Simulation summary

monoclinic Ti₅N₂ [C2/c] by r²SCAN -> DOS at the Fermi level 0.52 per eV per atom
tetragonal Ca₂MgSn [P4/mmm] by r²SCAN -> DOS at the Fermi level 0.30 per eV per atom
Ti3MoPd [Cmcm] by r²SCAN -> DOS at the Fermi level 0.70 per eV per atom
orthorhombic CuHfTiS₄ [Imma] by r²SCAN -> DOS at the Fermi level 0.33 per eV per atom
K3Ca4F12 [Im-3] by r²SCAN -> DOS at the Fermi level 0.87 per eV per atom
SrYZn4 [P6/mmm] by r²SCAN -> DOS at the Fermi level 0.52 per eV per atom
orthorhombic Fe₆CoIr [Cmmm] by r²SCAN -> DOS at the Fermi level 0.30 per eV per atom
tetragonal FeRh₂Cu [P4/mmm] by r²SCAN -> DOS at the Fermi level 0.73 per eV per atom
rhombohedral CoAuGe₂ [R-3m] by r²SCAN -> DOS at the Fermi level 0.38 per eV per atom
rhombohedral ordered Y₂Mg₀.₅Zn₀.₅Ru [R-3m] by r²SCAN -> DOS at the Fermi level 0.57 per eV per atom
cubic dysprosium dihydride by r²SCAN -> DOS at the Fermi level 0.21 per eV per atom
monoclinic Y₄Ta₂Al₃C₃ [C2/c] by r²SCAN -> DOS at the Fermi level 0.33 per eV per atom
Ba3Pt2Zn2 [Immm] by r²SCAN -> DOS at the Fermi level 0.60 per eV per atom
orthorhombic Hf₂RhPt [Pmc2₁] by r²SCAN -> DOS at the Fermi level 0.75 per eV per atom
tetragonal ordered Ta₄.₅Nb₀.₅Se₀.₅S₁.₅ [P4mm] by r²SCAN+rVV10 -> DOS at the Fermi level 0.48 per eV per atom
rhombohedral LaSc₂Pt₄Al [R-3m] by r²SCAN -> DOS at the Fermi level 0.75 per eV per atom
tetragonal La₂ScPt₂ [P4/mbm] by r²SCAN -> DOS at the Fermi level 1.08 per eV per atom
rhombohedral SrPd₄Zn₂Al [R-3m] by r²SCAN -> DOS at the Fermi level 0.48 per eV per atom
monoclinic SrPd₂Sn₂ [P2₁/m] by r²SCAN -> DOS at the Fermi level 0.48 per eV per atom
tetragonal V₄CrGa₄ [I4/mmm] by r²SCAN -> DOS at the Fermi level 0.57 per eV per atom
monoclinic Y₆Bi₂AsTe₃ [C2/m] by r²SCAN+rVV10 -> DOS at the Fermi level 0.35 per eV per atom
tetragonal SrCrCoP₂ [I-4m2] by r²SCAN -> DOS at the Fermi level 0.42 per eV per atom
orthorhombic Ni₃Rh₂ [Immm] by r²SCAN -> DOS at the Fermi level 0.95 per eV per atom
cubic ScTiRuIr [F-43m] by r²SCAN -> DOS at the Fermi level 0.11 per eV per atom
hexagonal FeRh₃ [P6₃/mmc] by r²SCAN -> DOS at the Fermi level 0.70 per eV per atom
Rh6Ir2Cu [C2/m] by r²SCAN -> DOS at the Fermi level 1.17 per eV per atom
tetragonal ordered Mg₀.₂₅Zn₀.₇₅Zr [P4/mmm] by r²SCAN -> DOS at the Fermi level 0.23 per eV per atom
hexagonal ordered Ba₀.₅Sr₀.₅Rh₂Sn [P-6m2] by r²SCAN -> DOS at the Fermi level 0.60 per eV per atom
tetragonal NiIr₂Pt [P4mm] by r²SCAN -> DOS at the Fermi level 0.93 per eV per atom
monoclinic CuAl₂CrTi₂S₈ [Cm] by r²SCAN -> DOS at the Fermi level 0.059 per eV per atom
tetragonal Pt₅SnGe [P4/mmm] by r²SCAN -> DOS at the Fermi level 0.12 per eV per atom
tetragonal PtAu₆Zn [I4/mmm] by r²SCAN -> DOS at the Fermi level 0.32 per eV per atom